Formula, Space group, Case, Functional, Remark, Result
rhombohedral RhMgCa2O6, "R-3, no. 148", -, v2-sregTM, -, D(E) averaged from about 0.2 eV below to about 0.2 eV above E_F 0.205 states/eV per atom; degree of spin polarisation around E_F 22.02 %; maximum spin magnetic moment on a single atom 1.364 μ_B
monoclinic AuTi4Hf2Sb, "Pm, no. 6", -, HSE06 hybrid DFT, -, D(E) averaged from about 0.2 eV below to about 0.2 eV above E_F 0.616 states/eV per atom
rhombohedral SnNS3, "R-3, no. 148", -, vdW-DF-cx, -, D(E) averaged from about 0.2 eV below to about 0.2 eV above E_F 0.242 states/eV per atom
cubic InWCa2O6, "Fm-3m, no. 225", pressurized to 8 GPa, r2SCAN meta-GGA, "doubtful: the average over energy may be far from the value at the Fermi level itself, and can even change the other way", D(E) averaged from about 0.2 eV below to about 0.2 eV above E_F 0.712 states/eV per atom
tetragonal Al2RhFe, "P4/mmm, no. 123", at the lattice parameters of FeCoAl2, r2SCAN meta-GGA, -, D(E) averaged from about 0.2 eV below to about 0.2 eV above E_F 0.566 states/eV per atom; average Fermi velocity 3.692 10⁵ m/s; degree of spin polarisation around E_F -56.44 %; maximum spin magnetic moment on a single atom 0.328 μ_B
Sn, Pm-3m, -, rSCAN, -, D(E) averaged from about 0.2 eV below to about 0.2 eV above E_F 0.554 states/eV per atom
rhombohedral GeSi6C3, "R3m, no. 160", -, GFN1-xTB (tight binding), -, D(E) averaged from about 0.2 eV below to about 0.2 eV above E_F 0.208 states/eV per atom
tetragonal Li8Ni, "I4/mmm, no. 139", -, DFT (PBEsol), -, D(E) averaged from about 0.2 eV below to about 0.2 eV above E_F 0.446 states/eV per atom
Mo3Ag4Cu, P2/m, -, DFT (PBEsol), -, D(E) averaged from about 0.2 eV below to about 0.2 eV above E_F 0.786 states/eV per atom
SrNiIrSn2, P4/nmm, -, OFR2, -, D(E) averaged from about 0.2 eV below to about 0.2 eV above E_F 0.612 states/eV per atom
Nb4W5, I4/mmm, +1.2% uniaxial strain along [110], r2SCAN meta-GGA, -, D(E) averaged from about 0.2 eV below to about 0.2 eV above E_F 0.573 states/eV per atom; E_strain 1.398 meV per atom; stress along the uniaxial loading direction (positive for tension) 2.331 GPa
tetragonal Co4Ag, "I4/m, no. 87", -, DFT (PBEsol), -, D(E) averaged from about 0.2 eV below to about 0.2 eV above E_F 0.965 states/eV per atom; degree of spin polarisation around E_F -68.02 %; maximum spin magnetic moment on a single atom 1.643 μ_B; MAE (positive for easy axis) 0.038 meV per atom; K_u 0.528 MJ/m³; orbital magnetic moment of the most magnetic element 0.081 μ_B